Simulation summary

## Li4SrO (P4/nmm, #129)
DFT-r2SCAN results
formation energy: -1.0 eV per atom

## Mg2Sc2Te5 (P63/mmc, #194)
r2SCAN+rVV10 results
formation energy: -1.2 eV per atom